DFT results

formula & symmetry & system & method & remark & maximum zone-center phonon frequency (no LO-TO splitting) [cm-1] \\
\hline
monoclinic Ni$_{2}$B & C2/m, No. 12 & - & r²SCAN & without LO-TO splitting & 691 \\
hexagonal Ba$_{2}$PdAuP$_{2}$ & P-6m2, No. 187 & at 2 GPa & r²SCAN & without LO-TO splitting & 261 \\